Simulation summary

According to PBEsol, cubic Ga₄As₃Bi [No. 215] has a V/N of 25 Å³ per atom.
At the HSE06 level, rhombohedral lanthanum indium sulfide (LaInS₂) [No. 160] shows a calculated Eg^dir of 2.794 eV.
According to LDA, cubic Zn-Rh-In compound ZnRh₂In [No. 225] has a V/N of 14 Å³ per atom.
At the PET-OMAD-S (machine-learned potential) level, tetragonal MgGa₂GeN₄ [No. 121] (remark: without LO-TO splitting) shows an ω_max(Γ) of 696 1/cm.